At the DFT (r2SCAN) level, Ba3Fe2PtO9 (P6_3mc, #186) shows a net spin moment of 0.00 μB/atom. At the r2SCAN+U+rVV10 level, TiBr2 (P-3m1) shows a net spin moment of 0.00 μB/atom. At the r2SCAN+rVV10 level, La2Fe2I (P6_3/mmc, #194) shows a net spin moment of 0.00 μB/atom. According to DFT (r2SCAN), epsilon-TiO has a net spin moment of 0.00 μB/atom. According to r2SCAN+U, BiMnO(PO4) (P2_1/c, #14) has a net spin moment of 0.00 μB/atom. In experiments on Cr3Te4 (C2/m), the saturation moment per atom is 0.857 μB (approximate, printed per Cr atom). At the r2SCAN+rVV10 level, Cr3Te4 (C2/m) shows a net spin moment of 1.43 μB/atom. At the r2SCAN+rVV10 level, Eu(NO3)(OH)2 (P21) shows a net spin moment of 0.00 μB/atom. At the r2SCAN+U level, Fe2BP3O12 (P63/m) shows a net spin moment of 0.00 μB/atom. At the DFT (r2SCAN) level, Fe2Co3Ni2 (C2/m) shows a net spin moment of 1.78 μB/atom. At the DFT (r2SCAN) level, La7GdO12 (I212121) shows a net spin moment of 0.35 μB/atom. According to DFT (r2SCAN), MnB4 (Pnnm, #58) has a net spin moment of 0.00 μB/atom. According to r2SCAN+U+rVV10, MnH10C8O12 (P-1) has a net spin moment of 0.16 μB/atom.